Computed values

Compound, Space group, Case, Theory, Remark, Result
As₂HgO₆, "P3̄1m, no. 162", valence-band holes, HSE06 with spin–orbit coupling, -, Seebeck coefficient at 300 K (doping 1e+18 per cm³) 735 μV/K; Seebeck coefficient at 300 K (doping 1e+19 per cm³) 536 μV/K; Seebeck coefficient at 300 K (doping 1e+20 per cm³) 339 μV/K; Seebeck coefficient at 300 K (doping 1e+21 per cm³) 147 μV/K
MoO₃ (molybdic anhydride), "Pna2₁, no. 33", electrons in the conduction band, r²SCAN with spin–orbit coupling, -, highest power factor over relaxation time (300 K) 20 ×10¹⁰ W/(m K² s); highest power factor over relaxation time (600 K) 47 ×10¹⁰ W/(m K² s); highest power factor over relaxation time (900 K) 69 ×10¹⁰ W/(m K² s)
Zn₃(BO₃)(PO₄) (zinc borate phosphate), "Cm, no. 8", electrons in the conduction band, r²SCAN with spin–orbit coupling, -, highest power factor over relaxation time (300 K) 2.8 ×10¹⁰ W/(m K² s); highest power factor over relaxation time (600 K) 7.7 ×10¹⁰ W/(m K² s); highest power factor over relaxation time (900 K) 14 ×10¹⁰ W/(m K² s)
HgSSn, "P3m1, no. 156", valence-band holes, r²SCAN with spin–orbit coupling, "The undoped crystal's own electrons and holes change the coefficient by 10 μV/K or more up to 10¹⁹ per cm³ at 600 K and up to 10¹⁹ at 900 K, and the second set's often at heavier doping and lower temperature too. Those values, of which some even have their sign reversed, hang on the gap, and on giving electrons and holes the same relaxation time. r2SCAN usually makes a gap too narrow. HSE06 gives these bands a gap of 0.62 eV", Seebeck coefficient at 300 K (doping 1e+18 per cm³) 524 μV/K; Seebeck coefficient at 300 K (doping 1e+19 per cm³) 326 μV/K; Seebeck coefficient at 300 K (doping 1e+20 per cm³) 137 μV/K; Seebeck coefficient at 300 K (doping 1e+21 per cm³) 28 μV/K